DFT results

tetragonal Zn3Zr2Hf (space group P4/mmm), neutral O interstitial, pure-element reservoirs, 24-atom supercell; SevenNet-l3i5 (machine-learned potential) (remark: doubtful: it relaxed to a cell whose proportions differ from the given one's by over 8%); formation energy: -2.7 eV
hexagonal SnTi2 (space group P63/mmc), W dopant on a Sn site, 1 in every 12 substituted; PBEsol (remark: doubtful); substitution energy: 1.3 eV